Computed values

PdFe$_5$B$_2$ [Immm] was studied in HSE (remark: doubtful: it relaxed to a cell whose proportions differ from the given one's by over 8%), where its computed bandgap equals 0.0 eV.
Within HSE, RbAsCl$_4$ [C2] is found to have a computed bandgap of 4.1 eV.
VSn$_2$Se$_6$ [C2/m] was studied in N12-SX (remark: doubtful: the k-mesh, or the interpolation on it, may be too coarse), where its net magnetization equals 0.1 μB per atom.
Within vdW-DF-C09, CsSbN$_2$ [Fd-3m] is found to have a volume of 23 Å^3/atom.
Within HSE03, Co$_2$Ag$_2$Ni [I4mm] is found to have a net magnetization of 0.9 μB per atom.
Within r²SCAN, Y$_4$Ag$_3$Hg [P4/mmm] is found to have a ρ of 7.541 g/cc, an avg. NN distance r$_{NN}$ of 3.150 Å, a cell length a of 3.636 Å, a cell length c of 14.66 Å and an average Hg-site bond length (8 nearest neighbors) of 3.194 Å.
Within HSE06+D3(BJ), C$_3$H$_3$N$_7$S$_3$ [P-1] is found to have an E$_{form}$ of 0.3 eV atom⁻¹.
KRbLa$_2$O$_4$ [P-6m2] was studied in GW (G₀W₀@r2SCAN), where its computed smallest direct gap equals 5.157 eV.
Within HSE, Sr$_2$Cu$_3$O$_5$ [Cmmm] (under uniaxial strain of -0.8% in the [100] direction) is found to have a volume of 13 Å^3/atom.
Within GGA-PBEsol, Cs$_4$RbAuO$_2$Te [P4/mmm] (same cell size and shape as Cs$_4$RbAuO$_2$Se) is found to have an arithmetic mean of the Voigt and Reuss shear moduli of 9.26 GPa, a modulus of elasticity (Hill average) of 24.67 GPa, an elastic stiffness constant C$_{11}$ of 43.20 GPa, an elastic stiffness constant C$_{12}$ of 10.64 GPa and an elastic stiffness constant C$_{13}$ of 14.83 GPa.
RuNi$_5$Si$_6$ [Pmm2] was studied in PET-OMat-S (machine-learned potential) (remark: doubtful: it relaxed to a cell whose proportions differ from the given one's by over 8%; without LO-TO splitting), where its highest-frequency Γ mode without LO–TO splitting equals 413 1/cm.
W$_2$Ir$_3$Co$_3$ [P-6m2] was studied in r²SCAN, where its DOS within ~0.2 eV of E$_F$ equals 0.406 states/eV per atom, its spin polarisation in the vicinity of the Fermi level equals 2.06 % and its largest on-site spin moment equals 1.417 μ_B.
PtCoO$_2$ [R-3m] (under uniaxial strain of +3% in the [0001] direction) was studied in r²SCAN, where its mean lateral strain ε$_{lat}$ equals -0.785 %.
Cr$_3$AlN$_2$ [P6$_3$/mmc] was studied in GGA-PBEsol, where its DOS within ~0.4 eV of E$_F$ equals 0.868 states/eV per atom, its spin polarisation in the vicinity of the Fermi level equals 35.64 %, its arithmetic mean of the Voigt and Reuss shear moduli equals 102.1 GPa, its modulus of elasticity (Hill average) equals 265.2 GPa, its elastic stiffness constant C$_{11}$ equals 328.2 GPa and its elastic stiffness constant C$_{12}$ equals 159.0 GPa.
A sheet of OsReO6 was studied in LDA, where its DOS within ~0.2 eV of E$_F$ equals 0.442 states/eV per atom, its spin polarisation in the vicinity of the Fermi level equals 0.39 % and its largest on-site spin moment equals 0.486 μ_B.
Within optB88-vdW, CaMgSb2 [I4/mmm] (remark: doubtful: it includes the strain energy of another functional's geometry) is found to have an E$_{form}$ of -0.7 eV atom⁻¹.
Within r2SCAN+rVV10, Nb$_2$Ir$_2$GaBi [I-42d] (same cell size and shape as Nb$_2$Co$_2$GaBi) (remark: doubtful) is found to have a m$_h$* (harmonic average over directions) of 0.416 m_e.
Within r²SCAN, IrPd2 [I4/mmm] is found to have a volume of 15 Å^3/atom.
When unstrained Ni (fcc, Fm-3m) is measured, the saturation moment per atom is 0.606 μB (0 K). Within LDA, hcp Ni (-1% isotropic strain within the (10-10) plane) is found to have a net magnetization of 0.6 μB per atom.
Within MACE-MPA-0 (machine-learned potential), Co$_4$Ag$_3$Al [Cm] is found to have a min. optical phonon freq. at Γ (imag. as negative) of 66.74 1/cm.
CaTl$_2$Se$_2$O$_8$ [R-3m] was studied in HSE (remark: doubtful: two programs disagree under PBEsol), where its m$_h$* (harmonic average over directions) equals 2.099 m_e.
An ultrathin sheet of ZrSnSSe$_3$ was studied in r²SCAN, where its E$_{form}$ equals -1.0 eV atom⁻¹.
ScOI [C2/m] (-3% (100) biaxial strain, out-of-plane dimension fixed) was studied in LDA, where its m$_h$* (harmonic average over directions) equals 0.656 m_e.
Within LDA, Hf$_2$Zr$_2$Se$_7$Te [Pm] (remark: doubtful: it includes the strain energy of another functional's geometry) is found to have an E$_{form}$ of -1.3 eV atom⁻¹.
Within vdW-DF2, TaCo$_4$Al$_5$ [P4/mmm] is found to have a volume of 13 Å^3/atom.
Ni$_3$O$_4$ [Cmmm] was studied in MS-PBEl, where its computed bandgap equals 0.0 eV.
Pt3Si4 [C2/m] was studied in HSE, where its computed bandgap equals 0.0 eV.
Ir4AgCu [Amm2] was studied in vdW-DF-C09 (remark: doubtful: it includes the strain energy of another functional's geometry), where its E$_{form}$ equals 0.4 eV atom⁻¹.
Within MACE-MPA-0 (machine-learned potential), Ca$_4$Ir$_2$Ni$_2$AlGa [C2] is found to have a B$_0$ of 70 GPa.
Within r2SCAN+D3(BJ), C$_8$H$_{18}$N$_4$O$_6$ [P2$_1$/c] (at a pressure of 1 GPa) (remark: doubtful) is found to have a m$_e$* of 4.56 m_e.
Within PBEsol+SOC, Rb$_3$OsSe$_4$ [I4/mmm] is found to have a net magnetization of 0.1 μB per atom.
Within optB86b-vdW, Y$_3$RuTl$_3$Ge$_2$ [P-62m] is found to have a computed bandgap of 0.0 eV.